Computed values

Formula, Symmetry, System, Method, Remark, Result
C17H15NO4, P1, -1% biaxial strain in the (001) plane, rVV10, doubtful: the result may have an error that comes from the set-up or the analysis, longest distance from C to its first shell of neighbours 1.518 Å
C4H6N2O4, No. 2, at 1 GPa, r2SCAN+D3(BJ), -, longest distance from C to its first shell of neighbours 1.532 Å; change in volume -4.930 %
C8H7BrO2, No. 2, +2% biaxial strain in the (001) plane, r2SCAN+D3(BJ), -, longest distance from C to its first shell of neighbours 1.465 Å; strain normal to the (001) plane -1.710 %
C6H4ClNO2, No. 2, at 4.5 GPa, HSE06+D3, -, longest distance from C to its first shell of neighbours 1.463 Å; change in volume -17.70 %
C19Cr2Fe3O19Sb2, No. 2, -3% uniaxial strain along [010], r2SCAN+rVV10, -, longest distance from C to its first shell of neighbours 1.149 Å; mean transverse strain 0.637 %
C4HClN2S2, No. 14, at 0.5 GPa, r2SCAN+D3(BJ), -, longest distance from C to its first shell of neighbours 1.446 Å; change in volume -4.427 %
C16H15, P-1, at 1.5 GPa, r2SCAN+D3(BJ), -, longest distance from C to its first shell of neighbours 1.496 Å; change in volume -9.352 %
Sc2W2BC2, P1, +1.6% biaxial strain in the (001) plane, r2SCAN meta-GGA, -, longest distance from C to its first shell of neighbours 2.382 Å; strain normal to the (001) plane -0.656 %